Computed values

an O vacancy with added N near the interface of amorphous HfO2 on amorphous InGaZn4O7, 1.0 Å into the amorphous HfO2 from interface 1 by HSE06 (remark: one site in one model; shallow levels aren't counted; includes a wider rearrangement of the stack; a more oxidized form may be more stable) -> equilibrium trap charge state with E_F at E_v of a-InGaZn4O7 5 e